Computed values

Σ5 (210)[001] symmetric tilt grain boundary in CsCl-type RuAl containing interstitial C, 1 solute atom per 1.19 nm²
functional: DFT (r2SCAN)
remark: not checked against measurements
ΔE_seg for the preferred segregation site, vs an interstitial site in bulk RuAl (<0 = bound): -0.61 eV

interstitial C at the coincidence interface of RuAl(110) with Ti-terminated TiN(111), most stable interstitial site, one solute atom per 1.64 nm², matched at 13:21 surface cells, rotated by 11.3°, TiN strained by 1.7% and -1.2%
functional: DFT (r2SCAN)
remark: not checked against measurements; an idealized interface, with no sites tried inside the TiN
segregation energy referenced to an interstitial site in bulk RuAl (negative values favor segregation): -1.73 eV

boron interstitial at the coincident-site interface joining RuAl(110) to the Ta-terminated WC-type TaN(0001) face, 1.51 nm² of interface per solute atom, surface cell ratio 6:10, relative rotation 24.7°, residual TaN strain 1.6% / -0.5%
functional: DFT (r2SCAN)
remark: not checked against measurements; an idealized interface, with no sites tried inside the TaN
ΔE_seg for the preferred segregation site, vs an interstitial site in bulk RuAl (<0 = bound): -0.79 eV